DFT results

* BaIn2P2 [P2_1/m], at 600 K: r2SCAN+rVV10 lattice contribution to the thermal conductivity 1.5 W/(m K), lattice thermal conductivity without isotope scattering 1.5 W/(m K), κL at 100 nm grain size 1.2 W/(m K), lattice thermal diffusivity 1.0 mm²/s, CV/V 1.50 MJ/(m³ K), heat-capacity-weighted phonon–phonon linewidth in per cent of frequency 2.4
* ZrAl8C7 [R-3m], at 300 K: DFT (r2SCAN) lattice contribution to the thermal conductivity 18 W/(m K), lattice thermal conductivity without isotope scattering 18 W/(m K), κL at 100 nm grain size 12 W/(m K), lattice thermal diffusivity 7.6 mm²/s, CV/V 2.39 MJ/(m³ K), heat-capacity-weighted phonon–phonon linewidth in per cent of frequency 1.1
* ZnPdF6 [R-3], at 300 K: DFT (r2SCAN) lattice contribution to the thermal conductivity 7.0 W/(m K), lattice thermal conductivity without isotope scattering 7.0 W/(m K), κL at 100 nm grain size 5.2 W/(m K), lattice thermal diffusivity 2.5 mm²/s, CV/V 2.81 MJ/(m³ K), heat-capacity-weighted phonon–phonon linewidth in per cent of frequency 2.7
* BaP4Te2 [Pnma], at 600 K: r2SCAN+rVV10 κL along a 0.51 W/(m K), lattice thermal conductivity along the b axis 2.4 W/(m K), c-axis phonon thermal conductivity kph 0.47 W/(m K)